With PBEsol+D3(BJ), we obtain for HP3-SiS₂ (strained +2.4% in shear between [110] and [001]) a calculated energy gap of 2.5 eV.
Calculations on LiFeI₄ [P2/m] with DFT (LDA) yield a net spin moment of 0.7 μB/atom.
Calculations on BaFePtO₆ [P3̄1c] (constrained to the BaRuPtO₆ lattice) with PBEsol+DMFT yield a largest screened d-shell local moment in the paramagnetic phase of 2.674 Bohr magnetons and a maximum instantaneous local moment of a d shell of 3.004 Bohr magnetons.
With Stillinger-Weber (force field), we obtain for Zn₃Hg₂S₄Se [I4̄m2] an elastic stiffness c44 of 20.20 GPa, a VRH Poisson's ratio of 0.370, a longitudinal sound velocity v_l (polycrystalline) of 4.055 km s⁻¹, a transverse acoustic velocity v_T in polycrystalline form of 1.841 km s⁻¹ and a θ_D^el of 219.7 K.
Calculations on SnGe₃Se₂Te₂ [R3m] (uniaxially strained by -2.25% along [11̄00], zero transverse strain) with hybrid DFT (HSE06) yield a calculated energy gap of 0.4 eV.
Calculations on CePtIn₂ [Cmcm] with DFT-PBEsol yield an E_f of -0.7 eV atom⁻¹.
Calculations on B₂PAs [I4̄2d] (uniaxial strain ε = +0.8% along [001]) with DFT-PBEsol yield an average electron effective mass of 0.30 m_e.
Calculations on ErZrBi [P4/nmm] with hybrid DFT (HSE06) yield a net spin moment of 0.7 μB/atom.